Simulation summary

| Formula | Symmetry | experiment | Theory | Remark | ΔHf [eV/atom] |
|---|---|---|---|---|---|
| In2AlGaS2Se2 | Pm, No. 6 | - | rVV10 | - | -0.63 |
| V5Ga | Cmmm, No. 65 | - | PET-MAD-S 1.6 (machine-learned potential) | - | -0.15 |
| AlAsO4 | Cmmm, No. 65 | AlAsO4 (P3121): formation enthalpy -1431.1 kJ/mol (298.15 K) | RPA@r²SCAN | - | -2.29 |
| AsSeCl | P3m1, No. 156 | - | SG4 | doubtful: it includes the strain energy of another functional's geometry | -0.37 |
| LaMo2Ge2C | P4/mmm, No. 123 | - | LDA | doubtful: it includes the strain energy of another functional's geometry | -0.40 |
| Ag2PdS2 | Cmc21 | - | SevenNet-l3i5 (machine-learned potential) | doubtful: it relaxed to a cell whose proportions differ from the given one's by over 8% | -0.14 |
| PoCl | C2/m, No. 12 | - | LDA | doubtful: it relaxed to a cell whose proportions differ from the given one's by over 8% | -0.54 |
| LiRhO2 | R3m, No. 160 | - | r²SCAN | - | -1.40 |
| TiAu4Zn3 | P4/mmm, No. 123 | - | PET-OMAD-S (machine-learned potential) | - | -0.28 |
| MgAu5Al | P4/mmm, No. 123 | - | OFR2 | - | -0.36 |
| NbPt2S2Se4 | P3m1, No. 156 | - | optB88-vdW | doubtful: it includes the strain energy of another functional's geometry | -0.56 |
| ZnInGe | P4/nmm, No. 129 | - | HSE06 | - | 0.18 |
| LaYCN2O2 | P3m1 | - | r²SCAN | - | -2.41 |
| MoP | P63/mmc | - | LDA | - | -0.73 |
| MgSnSe3 | R-3, No. 148 | - | r²SCAN | - | -0.78 |
| Y2CuZnSb2O2 | P-4m2, No. 115 | - | HSE06 | - | -1.82 |